Calculated properties

Formula  Space group  System  Functional  Remark  Result
Al1 P1 S2 Se2  P-4  -  PBE+rVV10L  -  me* 0.75 m_e
Ag1 Cu3 Ni2 Sn2  Pmm2  -  r2SCAN+rVV10  -  D(E) averaged from about 0.4 eV below to about 0.4 eV above EF 0.442 states/eV per atom
Zn4SSeTe2  P4mm  -  MACE-MPA-0 (machine-learned potential)  -  volume 22.2 Å^3/atom
S1 Te1 W1  -  two-dimensional crystal, parallel bilayer, S-on-W stacking  PBE+D3(BJ)  doubtful  ionization potential 3.20 eV
ordered BaTe0.25Se0.75  Pm-3m  -  PBE+D3  -  me* 0.39 m_e
Ag1 Au1  P4/mmm  superlattice with a 1 + 1 repeat  PW91  -  volume 18.0 Å^3/atom
Ag1 Li1 O6 Ta2  R32  superlattice with a 1 + 1 repeat  MACE-MPA-0 (machine-learned potential)  -  compression modulus 158 GPa
Co3 Mo1 Ni3 W1  P3m1  superlattice with a 2 + 2 repeat  PBE  -  volume 11.7 Å^3/atom